| Compound | System | Theory | Remark | Result |
|---|---|---|---|---|
| non-crystalline InGaZnO₄ | O atom (bonded to 1 In, 1 Ga and 2 Zn; 2.62 Å from the defect) at an O vacancy holding one H (charge +1; as H on metal; the missing O was bonded to 1 In and 3 Zn; nearest metals Zn at 1.8 Å, Zn at 2.0 Å, In at 2.2 Å, Zn at 2.6 Å and Ga at 3.3 Å) | LAK on r2SCAN geometries | such values missed their lab check; a learned potential made the glass | ¹⁷O quadrupolar coupling constant C_Q 2.29 MHz |
| amorphous In-Ga oxide (In:Ga = 2:1) | O atom (bonded to 2 In and 1 Ga; 3.05 Å from the defect) at an O vacancy holding one H (charge -1; as H on metal; the missing O was bonded to 2 In and 1 Ga; nearest metals In at 1.8 Å, In at 2.2 Å, Ga at 2.9 Å, Ga at 3.2 Å and Ga at 3.2 Å) | HSE06 on r2SCAN geometries | such values missed their lab check; a learned potential made the glass; it may ionize in a larger cell; metals trap two of the electrons, and in HSE06 such forms are almost never as stable as charge +1 | ¹⁷O quadrupolar coupling constant C_Q 4.48 MHz |
| amorphous In-Ga-Zn oxide (In:Ga:Zn = 1:1:2) | O atom (bonded to 1 In, 1 Ga and 2 Zn; to 1 In, 1 Ga and 1 Zn without the defect; 2.76 Å from the defect) at interstitial H (charge -1; as H on metal; nearest metals Zn at 1.7 Å, In at 2.0 Å, Zn at 2.5 Å, Ga at 3.1 Å and Zn at 3.1 Å) | HSE06 on r2SCAN geometries | such values missed their lab check; a learned potential made the glass; usually not the lowest form at this charge | ¹⁷O quadrupolar coupling constant C_Q -2.41 MHz |
| amorphous indium gallium zinc oxide with an atomic ratio of In:Ga:Zn = 2:1:2 | O atom (bonded to 3 In; 2.81 Å from the defect) at an O vacancy holding one H (charge +1; as H on metal; the missing O was bonded to 3 In and 1 Ga; nearest metals Ga at 1.9 Å, In at 2.2 Å, In at 2.4 Å, In at 2.5 Å and Ga at 3.4 Å) | LAK on r2SCAN geometries | such values missed their lab check; a learned potential made the glass | ¹⁷O quadrupolar coupling constant C_Q -3.99 MHz |
| a-InZnO (In:Zn = 1:3) | O atom (neighbours Zn at 1.98 Å (which has 3 O), Zn at 1.98 Å (4 O), Zn at 2.00 Å (4 O), In at 2.13 Å (6 O); 3.24 Å from the defect) at interstitial H (charge -1; as H on metal; nearest metals Zn at 1.6 Å, Zn at 1.7 Å, Zn at 2.6 Å, Zn at 2.6 Å and Zn at 2.8 Å) | LAK on r2SCAN geometries | such values missed their lab check; a learned potential made the glass; usually not the lowest form at this charge; includes a lasting rearrangement of the glass | ¹⁷O quadrupolar coupling constant C_Q -1.35 MHz; asymmetry η_Q of the quadrupole coupling tensor 0.79 |
| a-InGaO (In:Ga = 1:1) | O atom (bonded to 2 In and 1 Ga; 3.38 Å from the defect) at an O vacancy holding one H (charge -1; as H on metal; the missing O was bonded to 2 In and 1 Ga; nearest metals In at 1.8 Å, In at 2.1 Å, Ga at 2.1 Å, In at 3.7 Å and Ga at 3.7 Å) | HSE06 on r2SCAN geometries | such values missed their lab check; a learned potential made the glass; metals trap two of the electrons, and in HSE06 such forms are almost never as stable as charge +1 | ¹⁷O quadrupolar coupling constant C_Q 4.75 MHz |
| amorphous indium gallium zinc oxide with an atomic ratio of In:Ga:Zn = 5:1:6 | O atom (bonded to 1 In and 3 Zn; 3.38 Å from the defect) at an O vacancy (charge +2; the missing O was bonded to 1 In, 1 Ga and 2 Zn; nearest metals In at 2.2 Å, Zn at 2.6 Å, Zn at 2.8 Å, Ga at 2.9 Å and Zn at 3.0 Å) | r2SCAN | such values missed their lab check; a learned potential made the glass; the structure isn't a minimum in HSE06 | ¹⁷O quadrupolar coupling constant C_Q 1.78 MHz; asymmetry η_Q of the quadrupole coupling tensor 0.89 |
| a-InZnO (In:Zn = 1:1) | O atom (bonded to 1 In and 3 Zn; 2.71 Å from the defect) at an O vacancy (charge +2; the missing O was bonded to 3 In; nearest metals In at 1.9 Å, In at 2.1 Å, In at 2.6 Å, Zn at 2.9 Å and Zn at 3.3 Å) | HSE06 on r2SCAN geometries | such values missed their lab check; a learned potential made the glass | ¹⁷O quadrupolar coupling constant C_Q -2.07 MHz |
| amorphous Ga-Zn oxide (Ga:Zn = 2:1) | O atom (bonded to 1 Ga and 2 Zn at 1.87 to 1.93 Å), defect-free, quenched sample 2 | LAK on r2SCAN geometries | such values missed their lab check; a learned potential made the glass | ¹⁷O quadrupolar coupling constant C_Q 4.39 MHz |
| amorphous indium gallium zinc oxide with an atomic ratio of In:Ga:Zn = 1:4:1 | O atom (bonded to 2 Ga and 1 Zn; 2.77 Å from the defect) at an O vacancy (charge 0; the missing O was bonded to 1 In and 2 Ga; nearest metals In at 1.1 Å, Ga at 1.5 Å, Ga at 3.2 Å, Ga at 3.3 Å and Ga at 3.4 Å) | HSE06 on r2SCAN geometries | such values missed their lab check; a learned potential made the glass; includes a lasting rearrangement of the glass | ¹⁷O quadrupolar coupling constant C_Q 6.17 MHz |
| amorphous indium gallium zinc oxide with an atomic ratio of In:Ga:Zn = 1:1:4 | O atom (bonded to 1 In, 2 Ga and 1 Zn; 3.56 Å from the defect) at an O vacancy holding two H (charge +2; as one H on metal and a hydroxyl; the missing O was bonded to 1 In and 3 Zn; nearest metals Zn at 1.9 Å, Zn at 2.0 Å, Zn at 2.4 Å, In at 2.6 Å and Ga at 3.1 Å) | r2SCAN | such values missed their lab check; a learned potential made the glass | ¹⁷O quadrupolar coupling constant C_Q -2.19 MHz; asymmetry η_Q of the quadrupole coupling tensor 0.52 |
| amorphous In-Ga-Zn oxide (In:Ga:Zn = 5:1:3) | O atom (bonded to 3 In and 1 Zn at 1.98 to 2.46 Å), defect-free, quenched sample 4 | HSE06 on r2SCAN geometries | such values missed their lab check; a learned potential made the glass; the sign means little, as η is near 1 | ¹⁷O quadrupolar coupling constant C_Q -2.98 MHz |
| non-crystalline Ga₂O₃ | O atom (bonded to 3 Ga; 2.45 Å from the defect) at an O vacancy holding one H (charge +1; as H on metal; the missing O was bonded to 3 Ga; nearest metals Ga at 1.7 Å, Ga at 1.8 Å, Ga at 2.4 Å, Ga at 3.0 Å and Ga at 3.1 Å) | r2SCAN | such values missed their lab check; a learned potential made the glass; includes a lasting rearrangement of the glass | ¹⁷O quadrupolar coupling constant C_Q 6.54 MHz; asymmetry η_Q of the quadrupole coupling tensor 0.33 |
| amorphous In-Ga-Zn oxide (In:Ga:Zn = 3:1:1) | O atom (bonded to 2 In, 1 Ga and 1 Zn; 3.80 Å from the defect) at interstitial H (charge -1; as H on metal; nearest metals In at 1.7 Å, In at 2.1 Å, In at 3.1 Å, In at 3.5 Å and Ga at 4.0 Å) | r2SCAN | such values missed their lab check; a learned potential made the glass; usually not the lowest form at this charge; includes a lasting rearrangement of the glass | ¹⁷O quadrupolar coupling constant C_Q -2.57 MHz; asymmetry η_Q of the quadrupole coupling tensor 0.53 |
| amorphous indium gallium zinc oxide with an atomic ratio of In:Ga:Zn = 2:2:1 | O atom (bonded to 2 In and 1 Ga; 3.13 Å from the defect) at interstitial H (charge -1; as a hydroxyl; nearest metals Zn at 2.4 Å, Zn at 2.5 Å, In at 2.8 Å, In at 2.9 Å and In at 2.9 Å) | HSE06 on r2SCAN geometries | such values missed their lab check; a learned potential made the glass; metals trap two of the electrons, and in HSE06 such forms are almost never as stable as charge +1; includes a lasting rearrangement of the glass | ¹⁷O quadrupolar coupling constant C_Q 4.16 MHz |
| amorphous In-Zn oxide (In:Zn = 1:2) | O atom (bonded to 1 In and 3 Zn; 1.85 Å from the defect) at interstitial H (charge -1; as a hydroxyl; nearest metals Zn at 2.3 Å, Zn at 2.6 Å, Zn at 2.6 Å, Zn at 2.6 Å and Zn at 2.7 Å) | LAK on r2SCAN geometries | such values missed their lab check; a learned potential made the glass; it may ionize in a larger cell; metals trap two of the electrons, and in HSE06 such forms are almost never as stable as charge +1 | ¹⁷O quadrupolar coupling constant C_Q -1.34 MHz |
| amorphous indium gallium zinc oxide with an atomic ratio of In:Ga:Zn = 3:1:2 | O atom (neighbours Zn at 1.98 Å (which has 5 O), In at 2.06 Å (5 O), In at 2.18 Å (5 O); 3.78 Å from the defect) at an O vacancy holding one H (charge -1; as H on metal; the missing O was bonded to 3 In; nearest metals In at 1.5 Å, In at 2.2 Å, Ga at 2.5 Å, In at 2.7 Å and In at 3.5 Å) | r2SCAN | such values missed their lab check; a learned potential made the glass; it may ionize in a larger cell; metals trap two of the electrons, and in HSE06 such forms are almost never as stable as charge +1; includes a lasting rearrangement of the glass | ¹⁷O quadrupolar coupling constant C_Q 5.31 MHz; asymmetry η_Q of the quadrupole coupling tensor 0.50 |
| amorphous indium gallium zinc oxide with an atomic ratio of In:Ga:Zn = 1:3:6 | O atom (bonded to 2 Ga and 1 Zn at 1.82 to 1.95 Å), defect-free, melt-quenched sample 4 | r2SCAN with semicore states | such values missed their lab check; a learned potential made the glass | ¹⁷O quadrupolar coupling constant C_Q 5.67 MHz |
| amorphous indium gallium zinc oxide with an atomic ratio of In:Ga:Zn = 2:1:1 | O atom (bonded to 2 In, 1 Ga and 1 Zn at 1.99 to 2.29 Å), defect-free, melt-quenched sample 2 | LAK on r2SCAN geometries | such values missed their lab check; a learned potential made the glass | ¹⁷O quadrupolar coupling constant C_Q 2.30 MHz |
| non-crystalline In₂O₃ | O atom (bonded to 4 In; 3.68 Å from the defect) at an O vacancy holding one H (charge +1; as H on metal; the missing O was bonded to 3 In; nearest metals In at 2.2 Å, In at 2.2 Å, In at 2.3 Å, In at 3.8 Å and In at 3.8 Å) | r2SCAN | such values missed their lab check; a learned potential made the glass | ¹⁷O quadrupolar coupling constant C_Q -3.17 MHz; asymmetry η_Q of the quadrupole coupling tensor 0.79 |
| a-GaZnO (Ga:Zn = 1:1) | O atom (bonded to 1 Ga and 3 Zn at 1.83 to 2.40 Å), defect-free, melt-quenched sample 1 | LAK on r2SCAN geometries | such values missed their lab check; a learned potential made the glass | ¹⁷O quadrupolar coupling constant C_Q 3.60 MHz |
| amorphous indium gallium zinc oxide with an atomic ratio of In:Ga:Zn = 4:2:3 | O atom (bonded to 3 In and 1 Ga; 3.94 Å from the defect) at interstitial H (charge -1; as a hydroxyl; nearest metals Ga at 2.4 Å, Zn at 2.6 Å, Zn at 2.8 Å, In at 2.9 Å and Ga at 3.0 Å) | r2SCAN | such values missed their lab check; a learned potential made the glass; metals trap two of the electrons, and in HSE06 such forms are almost never as stable as charge +1 | ¹⁷O quadrupolar coupling constant C_Q 1.84 MHz; asymmetry η_Q of the quadrupole coupling tensor 0.29 |
| amorphous In-Ga-Zn oxide (In:Ga:Zn = 1:3:2) | O atom (bonded to 2 Ga and 1 Zn; 3.10 Å from the defect) at an O vacancy holding one H (charge -1; as H on metal; the missing O was bonded to 2 Ga and 1 Zn; nearest metals Zn at 1.2 Å, Ga at 1.8 Å, Ga at 2.2 Å, Zn at 3.1 Å and Zn at 3.6 Å) | r2SCAN | such values missed their lab check; a learned potential made the glass; metals trap two of the electrons, and in HSE06 such forms are almost never as stable as charge +1; includes a lasting rearrangement of the glass | ¹⁷O quadrupolar coupling constant C_Q 4.04 MHz; asymmetry η_Q of the quadrupole coupling tensor 0.12 |
| amorphous In-Ga oxide (In:Ga = 3:1) | O atom (neighbours Ga at 1.89 Å (which has 4 O), In at 2.12 Å (5 O), In at 2.35 Å (7 O), In at 2.48 Å (6 O); 2.51 Å from the defect) at interstitial H (charge -1; as H on metal; nearest metals In at 1.8 Å, In at 1.9 Å, Ga at 2.8 Å, Ga at 3.2 Å and In at 3.5 Å) | r2SCAN | such values missed their lab check; a learned potential made the glass; usually not the lowest form at this charge | ¹⁷O quadrupolar coupling constant C_Q 2.94 MHz; asymmetry η_Q of the quadrupole coupling tensor 0.54 |